LAK with a full core hole on r²SCAN geometries gives an O atom (of a hydroxyl; neighbours Zn at 2.08 Å (which has 5 O), In at 2.27 Å (6 O), In at 2.32 Å (6 O); H at 0.971 Å; 0.97 Å from the defect) at interstitial H (charge +1; as a hydroxyl; nearest metals Zn at 2.4 Å, In at 2.5 Å, In at 2.8 Å, Ga at 2.9 Å and Zn at 2.9 Å) in amorphous InGaZnO_x (In/Ga/Zn molar ratio 1/3/2) (broadened by 1 eV, energy scale aligned to the experimental peak of ZnO) (remark: such values missed their lab check; a learned potential made the glass) an O K-edge onset energy (σ = 0.25 Mb) of 533.35 eV, a normalized first moment of the O K-edge XAS spectrum over 528–548 eV of 539.04 eV, a 1st peak energy in O K-XANES (of 2 peaks) of 534.8 eV and an O K-edge photoabsorption peak location (no. 2 of 2) of 539.3 eV.

HSE06 on r²SCAN geometries gives an In atom (bonded to 5 O; 2.82 Å from the defect) at an O vacancy (charge +2; the missing O was bonded to 2 In, 1 Ga and 1 Zn; nearest metals In at 2.0 Å, Zn at 2.1 Å, Ga at 2.3 Å, In at 2.8 Å and In at 2.8 Å) in amorphous InGaZnO4 (cooled at 3 K/ps) (remark: such values missed their lab check, which had only other elements; a learned potential made the glass; includes a lasting rearrangement of the glass) a ¹¹⁵In quadrupole coupling C_Q (eQV_zz/h) of 90 MHz.

PBEsol ΔSCF on r²SCAN+rVV10 geometries predicts that a C atom (in a molecule with no bond to the surface; bonded to 2 H, C and Si) of intact adsorbed (3-aminopropyl)triethoxysilane on amorphous SiO2 with 4.1 Si-CH3 groups/nm² (adsorption density 0.69 nm⁻²) (remark: not checked against measurements; one small patch, and a learned potential made the glass) has a core-level C 1s binding-energy shift (relative to C bonded to 2 H, C and Si in gaseous APTES) of -0.69 eV.

CCSD(T)//ωB97X-D3(BJ) predicts that the reaction PO2Cl(g) + e⁻ → PO2⁺(g) + Cl(g) + 2e⁻ (remark: not checked against measurements) has an Eth (thermochemical, 0 K) of 14.12 eV.

HSE06 on r²SCAN geometries gives an O atom (bonded to 1 In and 2 Ga at 1.82 to 2.15 Å) (the higher in coupling of 2 such) in amorphous In-Ga-O with In:Ga = 3:1 (quenched structure 4, no defects) (remark: such values missed their lab check; a learned potential made the glass) an electric quadrupole coupling constant C_Q of the O-17 nucleus of 5.98 MHz.

scalar-relativistic r²SCAN predicts that an isolated neutral Cu–Mo atom pair (lowest electronic state found, head-on collision, vs. center-of-mass energy) (remark: not checked against measurements) has a closest-approach distance at 1000 eV of 0.605 Å and a closest-approach distance at 3000 eV of 0.4283 Å.

HSE06 on r²SCAN+rVV10 geometries gives P21/c ZrO2 with 25% of the cations replaced by Sn (cell and ions relaxed to zero stress, single Zr24Sn8O64 SQS cell) (remark: not checked against measurements) a calculated Eg (counting any defect levels) of 5.00 eV.

r²SCAN+rVV10//rev-vdW-DF2 predicts that Cl adatom layer on the (211) face of rhodium (slab area 1.07 × 10⁻¹⁴ cm² per cell) (remark: the surface itself rearranges; the slab's lower magnetic state isn't used) has an E_f per adsorbate at 11.2 nm⁻² (average, referenced to Cl2(g)) of -1.81 eV, an E_f per adsorbate at 12.2 nm⁻² (average, referenced to Cl2(g)) of -1.69 eV, an E_f per adsorbate at 13.1 nm⁻² (average, referenced to Cl2(g)) of -1.59 eV and an E_f per adsorbate at 15.0 nm⁻² (average, referenced to Cl2(g)) of -1.31 eV.